First-principles data

* LiEu₂CuSb₂ (P3̄m1, no. 164): DFT (r2SCAN) ρ 6.75 g/cm3, E_hull (compound itself excluded from the hull) 22 meV atom⁻¹, cohesive energy 3.44 eV atom⁻¹, DOS at EF 0.16 per eV per atom
* ScRu₅Si₄ (C2/m, no. 12): DFT (r2SCAN) ρ 8.50 g/cm3, E_hull (compound itself excluded from the hull) -5 meV atom⁻¹, cohesive energy 6.17 eV atom⁻¹, DOS at EF 0.15 per eV per atom
* YNi₃Sn₂ (P6/mmm, no. 191): DFT (r2SCAN) ρ 7.96 g/cm3, E_hull (compound itself excluded from the hull) 140 meV atom⁻¹, cohesive energy 4.41 eV atom⁻¹, DOS at EF 0.53 per eV per atom
* Er₃Cu₄Sn₄ (Immm, no. 71): DFT-PBE ρ 9.03 g/cm3, E_hull (compound itself excluded from the hull) 6 meV atom⁻¹, DOS at EF 0.22 per eV per atom
* H₃IO₂ (P1, no. 1): r2SCAN+D4 ρ 3.14 g/cm3, E_hull (compound itself excluded from the hull) 81 meV atom⁻¹
* Tl2ZnF4 (I4/mmm): DFT (r2SCAN) ρ 7.79 g/cm3, E_hull (compound itself excluded from the hull) -2 meV atom⁻¹, cohesive energy 3.53 eV atom⁻¹
* 2H-BaCoO3 (P63/mmc): DFT (r2SCAN) ρ 6.22 g/cm3, E_hull (compound itself excluded from the hull) -61 meV atom⁻¹, cohesive energy 5.11 eV atom⁻¹, DOS at EF 0.49 per eV per atom [measured: density = 6.1 g/cm³ (BaNiO3 type)]
* CsMnF4 (Pbam): DFT (r2SCAN) ρ 4.37 g/cm3, E_hull (compound itself excluded from the hull) -5 meV atom⁻¹, cohesive energy 4.25 eV atom⁻¹
* nickel(II) fluoride (NiF₂) (P3̄1m, no. 162): r2SCAN+rVV10 ρ 5.03 g/cm3, cohesive energy 4.48 eV atom⁻¹ [measured: NiF2 (P42/mnm): density = 4.7 g/cm³ (298 K), cohesive energy = 4.26 eV per atom (heats of formation)]
* NiMnCr₂O₆ (R3, no. 146): DFT (r2SCAN) ρ 5.49 g/cm3, cohesive energy 5.26 eV atom⁻¹
* orthorhombic perovskite PrTiO₃: DFT-PBE ρ 6.31 g/cm3, E_hull (compound itself excluded from the hull) 29 meV atom⁻¹, DOS at EF 0.44 per eV per atom
* sodium hexafluorophosphate (NaPF₆) (R3̄, no. 148): DFT (r2SCAN) ρ 2.77 g/cm3, E_hull (compound itself excluded from the hull) -126 meV atom⁻¹, cohesive energy 4.18 eV atom⁻¹ [measured: NaPF6 (Fm-3m): density = 2.369 g/cm³ (298 K)]
* NaInSn (P3₁12, no. 151), spin-unpolarized: DFT (r2SCAN) ρ 5.03 g/cm3, cohesive energy 2.46 eV atom⁻¹, DOS at EF 0.082 per eV per atom
* ordered Cs₀.₂K₀.₈Br (Immm, no. 71): r2SCAN+rVV10 ρ 3.05 g/cm3, E_hull (compound itself excluded from the hull) 24 meV atom⁻¹, cohesive energy 3.16 eV atom⁻¹
* plutonium tetrafluoride (PuF₄) (Fmm2, no. 42): DFT (r2SCAN) ρ 7.91 g/cm3, E_hull (compound itself excluded from the hull) -143 meV atom⁻¹, cohesive energy 5.24 eV atom⁻¹ [measured: PuF4 (monoclinic, ZrF4 type, C2/c): density = 7 g/cm³]
* Fe₂NiBe₄Si₂ (Fddd, no. 70): DFT (r2SCAN) ρ 5.20 g/cm3, E_hull (compound itself excluded from the hull) 32 meV atom⁻¹, cohesive energy 4.55 eV atom⁻¹
* Ba2CuTcO5 (Pmmm): r2SCAN+rVV10 ρ 6.82 g/cm3, E_hull (compound itself excluded from the hull) 53 meV atom⁻¹, cohesive energy 5.47 eV atom⁻¹, DOS at EF 0.12 per eV per atom
* Th3O5F2 (R-3m): DFT (r2SCAN) ρ 9.64 g/cm3, E_hull (compound itself excluded from the hull) 23 meV atom⁻¹, cohesive energy 7.61 eV atom⁻¹
* CuTaO₃ (R3̄c, no. 167): DFT (r2SCAN) ρ 8.83 g/cm3, E_hull (compound itself excluded from the hull) 80 meV atom⁻¹, cohesive energy 6.28 eV atom⁻¹
* NpSeS (Cmcm, no. 63): DFT (r2SCAN) ρ 8.00 g/cm3, E_hull (compound itself excluded from the hull) -38 meV atom⁻¹, cohesive energy 5.10 eV atom⁻¹, DOS at EF 0.63 per eV per atom
* Mg₄Zr₅Ni₆ (Amm2, no. 38): DFT (r2SCAN) ρ 5.89 g/cm3, E_hull (compound itself excluded from the hull) 37 meV atom⁻¹, cohesive energy 4.52 eV atom⁻¹, DOS at EF 0.74 per eV per atom
* V4O7F6 (R3): r2SCAN+U ρ 2.19 g/cm3
* potassium hexafluorovanadate(V) (KVF₆) (Fm3̄m, no. 225): r2SCAN+U ρ 1.95 g/cm3
* InGaO₃ (R3c, no. 161), spin-unpolarized: r2SCAN+U ρ 7.03 g/cm3
* RbTiBr3 (Cmcm): r2SCAN+rVV10 ρ 4.15 g/cm3, E_hull (compound itself excluded from the hull) -42 meV atom⁻¹, cohesive energy 3.69 eV atom⁻¹
* B₄O₅S (Cc, no. 9): DFT-PBE ρ 1.21 g/cm3, E_hull (compound itself excluded from the hull) -10 meV atom⁻¹, cohesive energy 6.42 eV atom⁻¹
* Cs3W2I9 (R3m): r2SCAN+rVV10 ρ 5.64 g/cm3, cohesive energy 3.13 eV atom⁻¹
* K₂HfSe₃ (C2/m, no. 12), spin-unpolarized: DFT (r2SCAN) ρ 4.81 g/cm3, cohesive energy 4.18 eV atom⁻¹
* rubidium tetrafluoroaluminate (RbAlF₄) (P4/mbm, no. 127): r2SCAN+rVV10 ρ 3.89 g/cm3, E_hull (compound itself excluded from the hull) -28 meV atom⁻¹, cohesive energy 5.05 eV atom⁻¹
* Sc₅NiTl₃ (P6₃/mcm, no. 193): DFT (r2SCAN) ρ 7.52 g/cm3, E_hull (compound itself excluded from the hull) -1 meV atom⁻¹, cohesive energy 3.85 eV atom⁻¹, DOS at EF 0.81 per eV per atom
* NaSbSe₂ (C2/c, no. 15): r2SCAN+rVV10 ρ 4.76 g/cm3, E_hull (compound itself excluded from the hull) -55 meV atom⁻¹, cohesive energy 3.08 eV atom⁻¹ [measured: NaSbSe2 (β, NaCl type, high-temperature modification, Fm-3m): density = 4.68 g/cm³ (directly measured, not X-ray density)]
* BaPd2Pb3 (P6/mmm): DFT (r2SCAN) ρ 9.96 g/cm3, E_hull (compound itself excluded from the hull) 123 meV atom⁻¹, cohesive energy 3.52 eV atom⁻¹, DOS at EF 0.53 per eV per atom